- SiF4 adsorbed on Si-terminated MnP-type RhSi(011) (axes b < a < c) precovered with 15.2 Si per nm², 1.58 nm² cell: rev-vdW-DF2 longest F-Si bond length in the adsorbate 1.58 Å